| crystal | symmetry | method | ε′(633 nm) | ε″(633 nm) |
|---|---|---|---|---|
| Heusler AlCu2Ti | - | r2SCAN | 0.44 | 13 |
| Zr4InAl | C2/m | r2SCAN | 1.9 | 20 |
| rhombohedral CuNi | No. 166 | r2SCAN | -14 | 17 |
| hexagonal Ca3PdSn5 | No. 189 | r2SCAN | -3.3 | 21 |
| tetragonal InLa5Ru | No. 123 | r2SCAN | -4.3 | 21 |
| tetragonal HfSi2Y2 | No. 127 | r2SCAN | 5.9 | 14 |
| tetragonal Au3Ca2Ga4Ge | No. 115 | r2SCAN | -10 | 17 |
| TiTaB4 | P6/mmm | r2SCAN | -6.2 | 17 |
| Ta4BTe8 | Pbam | r²SCAN+rVV10 | 10 | 8.9 |
| hexagonal Ga3IrPd2Zn3 | No. 189 | r2SCAN | -5.4 | 19 |
| cubic CuHfPdZn | No. 216 | r2SCAN | -6.0 | 8.1 |
| TiPd4Cu | C2/m | r2SCAN | 4.7 | 34 |
| rhombohedral AuCoTe2 | No. 166 | r2SCAN | 12 | 15 |
| monoclinic CuYZr | No. 12 | r2SCAN | -6.0 | 21 |
| rhombohedral Ag2AuCa4 | No. 166 | r2SCAN | -8.9 | 5.0 |
| rhombohedral NiOs3Sc2 | No. 166 | r2SCAN | -2.8 | 37 |